| compound | space group | case | method | result |
|---|---|---|---|---|
| CaSr3Br8 | #139 | +3% axial strain in the [001] direction | PET-MAD-S 1.6 (machine-learned potential) | E_strained − E_unstrained 5.634 meV atom⁻¹; σ (uniaxial, tension positive) 1.823 GPa |
| alpha-GeTe | #160 | +2.25% shear, axes [0001] and [1-100] | PBEsol | E_strained − E_unstrained 1.639 meV atom⁻¹; shear component of the stress tensor 0.888 GPa |
| wurtzite CdSe | #186 | +1.5% strain along [11-20], no Poisson relaxation | r2SCAN | E_strained − E_unstrained 1.459 meV atom⁻¹; σ (uniaxial, tension positive) 1.067 GPa |
| As2SSe2 | R-3m | -0.75% biaxial strain in the (0001) plane | rev-vdW-DF2 | E_strained − E_unstrained 1.037 meV atom⁻¹; mean in-plane stress (negative in compression) -0.959 GPa |
| InScS2 | #194 | -1.5% (0001) biaxial strain | PBEsol+D3(BJ)-ATM | E_strained − E_unstrained 3.511 meV atom⁻¹; mean in-plane stress (negative in compression) -1.860 GPa |
| Bi4CaSrO8 | #8 | (100) in-plane biaxial strain of +2.4%, no out-of-plane cell relaxation | r2SCAN+D4 | E_strained − E_unstrained 6.347 meV atom⁻¹; mean in-plane stress (negative in compression) 2.292 GPa |
| Al3Ga2P3As2 | #160 | -1% (0001) biaxial strain | r2SCAN | E_strained − E_unstrained 2.598 meV atom⁻¹; mean in-plane stress (negative in compression) -1.977 GPa |
| SnCeMg | #139 | (100) in-plane biaxial strain of +3%, no out-of-plane cell relaxation | PET-OMat-S (machine-learned potential) | E_strained − E_unstrained 15.86 meV atom⁻¹; mean in-plane stress (negative in compression) 2.829 GPa |
| Sn3Pb3SeS5 | #8 | -1.5% (100) biaxial strain | PBEsol | E_strained − E_unstrained 2.917 meV atom⁻¹; mean in-plane stress (negative in compression) -1.256 GPa |
| Sn4SiGe3 | #8 | +0.5% axial strain in the [001] direction | r2SCAN | E_strained − E_unstrained 0.219 meV atom⁻¹; σ (uniaxial, tension positive) 0.498 GPa |
| T′-CuLa2O4 | - | +2% (110) biaxial strain | PET-MAD-S 1.6 (machine-learned potential) | E_strained − E_unstrained 9.268 meV atom⁻¹; mean in-plane stress (negative in compression) 5.122 GPa |
| Sn2GeSi5 | #156 | (0001) in-plane biaxial strain of +1.6%, no out-of-plane cell relaxation | GFN1-xTB (tight binding) | E_strained − E_unstrained 5.308 meV atom⁻¹; mean in-plane stress (negative in compression) 2.102 GPa |